Computed values

Q: What does DFT (PBEsol) give for Ba3HfTi2O9 [Amm2] (-2.4% uniaxial strain along [001])?
A: The volume per atom is 13.1 A^3/atom.

Q: What does MACE-MPA-0 (machine-learned potential) give for Cd₂SSe [P-4m2]?
A: The elastic constant C44 is 20.94 GPa, the ν (Hill average) is 0.363, the polycrystalline longitudinal sound velocity is 3.550 km/s, the transverse sound velocity vt of the polycrystalline aggregate is 1.646 km/s and the ΘD (elastic) is 181.4 K.

Q: What does DFT (PBEsol) give for SrFeNO2 [P4/mmm]?
A: The magnetization M is 0.43 μB/atom.

Task: estimate the MACE-MPA-0 (machine-learned potential) result for MgZnSn₂O₆ [R3].
Answer: elastic constant C44 43.12 GPa, ν (Hill average) 0.326, polycrystalline longitudinal sound velocity 6.133 km/s, transverse sound velocity vt of the polycrystalline aggregate 3.114 km/s and ΘD (elastic) 456.5 K

Q: What does DFT (PBE) give for YHF2 [P4/mmm] (remark: doubtful)?
A: The directionally averaged hole effective mass (harmonic mean) is 0.806 m₀.

Q: What does DFT (PBE) give for LaYAl₂O₆ [R32] (uniaxial strain ε = -1% along [0001])?
A: The ⟨ε⊥⟩ is 0.182 %.

Q: What does r2SCAN+D3(BJ) give for NbWSe₄ [P-3m1]?
A: The volume per atom is 21.3 A^3/atom.

Task: estimate the DFT (PBE) result for Li2ZrTeO6 [R3].
Answer: lowest ω_opt(Γ) (< 0 if imaginary) 161.9 cm-1, average ε∞ 4.362, orientationally averaged refractive index in the long-wavelength limit 2.088 and signed birefringence (nε − nω) 0.054